DFT results

compound & space group & method & electronic specific heat coefficient γ [mJ/(mol K²)] \\
\hline
Ba1 Pb2 Ra1 & Amm2, orthorhombic & PBEsol with the coupling to phonons & 3.99 \\
Ac3 Bi4 Ra1 & Pm$\bar{3}$m, cubic & PBEsol with the coupling to phonons & 14.89 \\
Cu1 H1 Li1 Pd2 & P4/mmm, tetragonal & PBEsol with the coupling to phonons & 4.33 \\
Li2 Ti1 Zn3 & P4/mmm, tetragonal & PBEsol with the coupling to phonons & 10.45 \\